1. BaZn2Si2O7 in Cmcm, (111) surface, ending in Ba over 2 O: DFT-r2SCAN surface energy 0.8 J/m²
2. alpha-quartz germanium dioxide, hydrogen interstitial: DFT-r2SCAN metastable transition level above valence band (+1/0) 4.15 eV
3. γ-Si3N4 in Fd-3m, Ti on Si's site, site 8a at 0.12 0.12 0.12: r2SCAN with HSE06 band edges transition level above valence band (0/-1) 4.32 eV, transition level below conduction band (0/-1) 0.43 eV
4. BaCoF5(1 1 0) surface in P2_12_12_1, No. 19, outermost layer a half-occupied layer of F, subsurface F, F, 2 F and BaCoF2, from the bulk band edges: r2SCAN+U electron affinity 6.0 eV
5. LaCu0.5Al0.5O3 in R-3c, No. 167, random mixed crystal: DFT-r2SCAN volume 11 Å³ per atom
6. CaCTeO5 in Pbca, (011) surface, ending in Ca over CaTeO: DFT-r2SCAN empty surface states below conduction bottom 0.39 eV, tensile surface stress averaged over directions 0.2 N/m
7. Zr5Ge0.75Sb2.25 in P6_3/mcm, No. 193, random mixed crystal: DFT-r2SCAN energy of formation -0.8 eV per atom
8. Cr2Se2IBr in Pmm2, No. 25: r2SCAN+rVV10 energy above hull 11 meV/atom, cohesive energy 3.48 eV/atom, density 5.09 g/cm³, formation energy with spin-orbit coupling -0.834 eV/atom
9. Sn0.857Nb0.143Se2 in P-3m1, No. 164, random mixed crystal: r2SCAN+rVV10 mean nearest neighbour distances (Sn–Se) 2.72 Å, mean nearest neighbour distances (Nb–Se) 2.63 Å
10. monoclinic hafnium oxide, carbon-indium pair (C_O–In_Hf): DFT-r2SCAN (remark: the host may rearrange around C_O–In_Hf(+5)) metastable transition level above valence band (+5/+4) 2.12 eV
11. MnCl2·H2O in Pnma, No. 62, neutral missing chlorine atom, Wyckoff 4c, x = 0.47, y = 0.25, z = 0.63, chlorine-rich: r2SCAN+U+rVV10 change of net moment 1 μB
12. PtO2N2 in R-3m, No. 166, carbon incorporated on the oxygen sublattice: r2SCAN+rVV10 with HSE06 band edges (remark: further charges may be stable) transition level above valence band (0/-1) 2.34 eV, transition level below conduction band (0/-1) 1.01 eV
13. 4H-silicon carbide, beryllium-fluorine pair (Be_Si–F_i): DFT-HSE06 (remark: Be_Si–F_i can rearrange into a lower defect; shallow levels aren't counted) lowest stable charge -3 e
14. Tl2Sn2S3(2 0 -1) surface in C2/c, No. 15, outermost layer TlSnS, subsurface S, from the bulk band edges: DFT-HSE06 ionization potential 4.6 eV
15. SrSi7N10 in Pc, No. 7, missing nitrogen atom, 2a site at (0.63, 0.13, 0.3): DFT-HSE06 (remark: further charges may be stable) transition level above valence band (-1/-2) 4.48 eV, transition level below conduction band (-1/-2) 0.84 eV, transition level above valence band (-2/-3) 4.78 eV, transition level below conduction band (-2/-3) 0.55 eV
16. SrV2O5 in Pmmn, No. 59: r2SCAN+U volume 13 Å³ per atom